Calculations on the Ni₃PdPt₂ (112̄0) surface in P3m1 (5.3 Å film) with PBEsol yield a work function of 5.03 eV. Calculations on the (100) surface of CaPdAgSi2 in I-4m2 (8.4 Å film) with LDA yield a work function of 3.92 eV. With PBEsol, we obtain for the InRhY (101̄0) surface in P6̄2m (12.8 Å film) a work function of 3.36 eV. Calculations on the InZnZr₂ (110) surface in P4/mmm (6.4 Å film) with HSE06 yield a work function of 3.69 eV.